Crystal	Symmetry	System	Functional	Remark	Result
rhombohedral bismuth telluride	R-3m, no. 166	Pt_Bi defect	r²SCAN+rVV10	the spin is unsure	number of singly occupied orbitals in the +1 charge state 0.0; number of singly occupied orbitals in the 0 charge state 1; number of singly occupied orbitals in the -1 charge state 0.0; m_loc(Pt), q = 0, PAW-sphere projection 0.28 μ_B
SiH3CH3* → CH3* + SiH3* step on Si-terminated NbSi2(10-12) already holding 3.9 N(CH3)2* per nm²	-	slab area 1.53 × 10⁻¹⁴ cm² per cell	rev-vdW-DF2	this method missed its lab check on clean surfaces' barriers; an adsorbed state may be short-lived; the surface itself rearranges; the layer rearranges into a higher form than its reference, and a lower one may exist	forward activation barrier from the adsorbed reactant 2.04 eV
a-In–Ga–Zn–O with cation ratio In:Ga:Zn = 4:1:1	-	O atom (bonded to 3 In and 1 Ga; 3.37 Å from the defect) at an O vacancy holding two H (charge +2; as one H on metal and a hydroxyl; the missing O was bonded to 4 In; nearest metals In at 2.1 Å, In at 2.3 Å, In at 2.5 Å, In at 2.6 Å and Ga at 3.3 Å)	DFT-r2SCAN	such values missed their lab check; a learned potential made the glass	nuclear quadrupole coupling constant C_Q of ¹⁷O -2.54 MHz; EFG asymmetry parameter η 0.71
Si–N bond cleavage in Si(OH)3-NHSiH3 (silicon nitride cluster model) via acid hydrolysis with aqueous H3O⁺	-	no extra explicit waters, [etchant] = 1 mol/L, by an associative mechanism	ωB97M-V/C-PCM//B3LYP-D4	this method missed its lab check; with so few waters the barrier may be far off; ωB97M-V's Si-N barriers are far below those from measured etch rates	effective activation Gibbs energy at 25 °C (maximum rise above the lowest preceding minimum, reactants included) 57.8 kJ/mol; log10 of the Eyring rate constant per bond (s⁻¹) at 25 °C and 1 M etchant 2.7
interstitial H near the orthorhombic HfO2(100)/amorphous SiO2 interface	-	within amorphous SiO2, 1.0 Å off interface 2, attached to 1 O in charge state q = +1, to 1 Hf and 1 Si in charge state q = -1	HISS	one site in one model; the same calculation in HSE06 missed its lab check	(+1/-1) charge transition level above the VBM of orthorhombic HfO2 5.24 eV
gaseous SnMe3(NCO)	-	name: (isocyanato)trimethyltin	G0W0@ωB97X-D3(BJ)//ωB97X-D3(BJ)	not checked against measurements	vertical ionization energy from occupied level 8 (counted from the HOMO, degenerate levels as one) 17.7 eV; vertical ionization energy from occupied level 9 (counted from the HOMO, degenerate levels as one) 22.4 eV; vertical ionization energy from occupied level 10 (counted from the HOMO, degenerate levels as one) 22.9 eV; vertical ionization energy from occupied level 11 (counted from the HOMO, degenerate levels as one) 27.9 eV; vertical ionization energy from occupied level 12 (counted from the HOMO, degenerate levels as one) 32.8 eV
Al7BN8	Cm	Be on Al's site, an ordered alloy, on the 4b site with 4 N neighbours at a mean 1.90 Å	r²SCAN with HSE06 band edges	this method missed its lab check	highest stable charge state 2 e; lowest stable defect charge state -1 e
amorphous Zn2SiO4	-	reaction Zn-O + H2 → Zn-H + H-O of one molecule with one Zn-O bond, at one 3.4 Å bond picked for a low transition state, with the attacked Zn bonded to 3 O, and the leaving O to 1 Si and 1 Zn at angles of 107° and 120° to the bond	PBE0-D3(BJ) on r²SCAN+rVV10 geometries	barely checked against measurements; a learned potential made the glass; other bonds change too; probably about 0.2 eV too low, to judge by coupled cluster on molecules; the search is unsure in glasses with a metal; reducing the cations instead may be far more favourable; the attacked bond doesn't fully break	activation energy relative to the molecule's lowest-energy state next to the bond 0.09 eV
amorphous In-Ga-Zn oxide (In:Ga:Zn = 1:1:2)	-	O atom (bonded to 2 Ga and 1 Zn; 2.51 Å from the defect) at an O vacancy with one H 2.4 Å away (charge -1; as H on metal; the missing O was bonded to 1 In, 1 Ga and 2 Zn; the metals nearest to the vacant site are Zn at 1.5 Å, Zn at 1.6 Å, In at 2.0 Å, Ga at 3.0 Å and Ga at 3.6 Å)	LAK on r²SCAN geometries	such values missed their lab check; a learned potential made the glass; it may ionize in a larger cell; metals trap two of the electrons, and in HSE06 such forms are almost never as stable as charge +1; includes a lasting rearrangement of the glass	nuclear quadrupole coupling constant C_Q of ¹⁷O 5.13 MHz
HZO (HfZrO4)	Pc, no. 7	W_Hf-H_i, polar orthorhombic phase, Hf and Zr in alternate (001) planes, charge 0, spin 1/2, about C1 symmetry, nucleus: Zr with 7 O at 2.04 to 2.26 Å, 3.49 Å from the atom with the most spin	DD-PBE0 on HSE06 geometries	hardly checked against measurements for such a metal; the isotropic part lacks core polarization	b(⁹¹Zr) (axial hf coupling, A∥ = a + 2b) 0.40 MHz
TaN	P-6m2	cleavage through a sheet of interstitial C in the (10-10) plane, WC-type structure, 2.95 C per nm² or 1 per 4 primitive cells of the plane, neutral cell, cut between atomic planes 1.70 Å apart, with N outermost on one side and Ta on the other	DFT-r2SCAN	r2SCAN probably overstates the clean faces' magnetism	rigid-body separation energy E_sep at a crack opening of 0.25 Å 0.813 J/m²; rigid-body separation energy E_sep at a crack opening of 0.41 Å 1.718 J/m²; rigid-body separation energy E_sep at a crack opening of 0.45 Å 1.952 J/m²; rigid-body separation energy E_sep at a crack opening of 0.65 Å 3.062 J/m²; rigid-body separation energy E_sep at a crack opening of 0.9 Å 4.127 J/m²; rigid-body separation energy E_sep at a crack opening of 1.4 Å 4.915 J/m²
the aqueous cleavage of the Si-C bond of Si(CH3)(OH)2-CH3 (a cluster model of a low-k organosilicate) by HF2⁻	-	3 further explicit waters, etchant at 1 mol/L, associative path	DLPNO-CCSD(T)/CBS//B3LYP-D4 plus ωB97M-V/SMD solvation	this method missed its lab check	Gibbs energy change ΔG for forming the prereaction complex from the separated reactants at 25 °C 18.4 kJ/mol; ΔG‡(TS1) vs. separated reactants (Si–F formation, 25 °C) 67.1 kJ/mol; G(adduct intermediate) − G(separated reactants) at 25 °C 63.8 kJ/mol; Gibbs free energy change ΔG on going from the separated reactants to the second TS (Si–C scission and hydrogen transfer) at 25 °C 156.1 kJ/mol; relative Gibbs energy of the post-reaction complex (25 °C, separated reactants as zero) -91.4 kJ/mol